Simulation summary

| Formula | Symmetry | Case | Theory | Remark | Result |
|---|---|---|---|---|---|
| ordered Ge0.25Si0.75 | P-4m2 | point defect Sc(Ge), an ordered alloy, with the pure elements as reservoirs | r2SCAN with HSE06 band edges | not checked against measurements | defect formation enthalpy with the Fermi energy at midgap 2.05 eV; ground-state defect charge for E_F − E_V = E_g/2 -1 e |
| diamond cubic Si | - | Ge(Si)–F(i) center, charge +1, atom: F with 2 Si at 1.75 Å, part of the defect | HSE06 ΔSCF on r2SCAN geometries | such values missed their lab check, which had only other elements; one k-point can split like atoms by about 0.3 eV | F 1s BE shift referenced to the F_i defect with charge +1 0.01 eV |
| monoclinic HfO2 | P21/c | Si on Hf's site next to interstitial N, charge +1 | r2SCAN | - | atoms-in-molecules (AIM) charge of one oxygen atom 1.8 Å from the defect's center -0.91 e; atoms-in-molecules (AIM) charge of one oxygen atom 1.9 Å from the defect's center -0.88 e; atoms-in-molecules (AIM) charge of one oxygen atom 2.0 Å from the defect's center -1.49 e; O Bader charge (mean of 2 atoms, 2.2 Å from defect centre) -1.52 e; atoms-in-molecules (AIM) charge of one oxygen atom 2.6 Å from the defect's center -1.30 e; atoms-in-molecules (AIM) charge of one oxygen atom 2.7 Å from the defect's center -1.29 e |
| N on O's site in amorphous In-Ga-Zn oxide (In:Ga:Zn = 2:1:3) | - | at an O site originally bonded to Ga at 1.89 Å, In at 2.09 Å, In at 2.19 Å, Fermi level at the conduction band minimum, against ½N2 and ½O2 | r2SCAN | a learned potential made the glass; not checked against measurements, and a related check on crystals missed; one site in one model; may include the glass's own relaxation | formation energy in charge state +1 4.68 eV; formation energy in charge state -1 4.34 eV |
| amorphous In-Ga oxide (In:Ga = 1:2) | - | O atom (bonded to 1 In and 2 Ga at 1.89 to 2.25 Å), defect-free, quenched sample 2 | HSE06 on r2SCAN geometries | such values missed their lab check; a learned potential made the glass | ¹⁷O quadrupolar coupling constant C_Q -3.23 MHz |
| Br_Si defect 5.0 Å beneath the Ni/Si-terminated (010) surface of NiSi | - | axes b < a < c | rev-vdW-DF2 | - | Br z-coordinate relative to the top atoms of the clean slab (positive towards vacuum) -4.90 Å; deviation of the bromine atom from the regular lattice position 0.14 Å; nearest-neighbor Br–Ni distance 2.33 Å; Br Bader charge -0.31 e; maximum relaxation distance of any host atom 0.24 Å |
| a-In–Ga–Zn–O with cation ratio In:Ga:Zn = 1:3:6 | - | O atom (bonded to 1 Ga and 3 Zn; 3.24 Å from the defect) at an O vacancy (charge 0; the missing O was bonded to 1 Ga and 3 Zn; nearest metals Zn at 1.4 Å, Zn at 1.6 Å, Zn at 2.0 Å, Ga at 2.5 Å and Zn at 2.9 Å) | LAK on r2SCAN geometries | such values missed their lab check; a learned potential made the glass | ¹⁷O quadrupolar coupling constant C_Q -4.73 MHz |
| adsorbate-free Mo(110) | - | Ru atom (bonded to 4 C, and to 4 Mo of the surface) of intact adsorbed RuCp2, coverage 0.89 per nm² | PBEsol ΔSCF on r2SCAN+rVV10 geometries | not checked against measurements; partly dissociated, with a bond stretched by over 18%; less sure for a transition metal in a compound | core-level Ru 3d5/2 binding-energy shift (relative to Ru bonded to 10 C in gaseous RuCp2, after adding the adsorbate-free surface's work function) -1.48 eV |
| a-SiO2 (4.1 OH/nm²) | - | reaction Ru(tmm)(CO)3 → Ru(tmm)(CO)2* + CO (Ru(tmm)(CO)3 = tricarbonyl(trimethylenemethane)ruthenium) at a full inhibitor layer of benzotriazole (bound by benzotriazole + OH* → C6H4N3* + H2O; 2.1 per nm²), 1.45 nm² cell, gas at 10 Pa | transition-state theory on ωB97M-V//r2SCAN+rVV10 | not checked against measurements; an unconfirmed saddle; one patch of a glass that a learned potential made; the slab has a lower form; with estimated vibrations | log10 of the net rate per site in s⁻¹ at 150 °C, for this reaction in the absence of competing ones -15.9; log10 of the net rate per site in s⁻¹ at 250 °C, for this reaction in the absence of competing ones -13.2; log10 of the net rate per site in s⁻¹ at 350 °C, for this reaction in the absence of competing ones -11.4 |
| CH2CCH(ads) on Ru(0001) | - | - | rev-vdW-DF2 | this method missed its lab check | energy of formation from CH4(g) and H2(g) 2.25 eV |
| amorphous InGaZnO4 (a-InGaZnO4) | - | In atom (with a share of the trapped electrons; neighbours O at 2.13, 2.15, 2.17 and 2.22 Å; nearest metal Ga at 2.74 Å; 5.53 Å from the defect) at interstitial H (charge -1; as a hydroxyl; nearest metals Ga at 2.5 Å, Ga at 2.7 Å, In at 2.7 Å, Zn at 2.7 Å and Ga at 2.8 Å) | LAK on r2SCAN geometries | such values missed their lab check, which had only other elements; a learned potential made the glass; it may ionize in a larger cell; metals trap two of the electrons, and in HSE06 such forms are almost never as stable as charge +1; includes a lasting rearrangement of the glass | C_Q(¹¹⁵In) 296 MHz; quadrupole asymmetry parameter η 0.26 |
| amorphous In-Zn oxide (In:Zn = 1:3) | - | O atom (bonded to 1 In and 3 Zn; 3.37 Å from the defect) at interstitial H (charge +1; as a hydroxyl; nearest metals Zn at 2.4 Å, Zn at 2.5 Å, Zn at 2.5 Å, Zn at 2.5 Å and In at 2.6 Å) | HSE06 on r2SCAN geometries | such values missed their lab check; a learned potential made the glass | ¹⁷O quadrupolar coupling constant C_Q 3.73 MHz |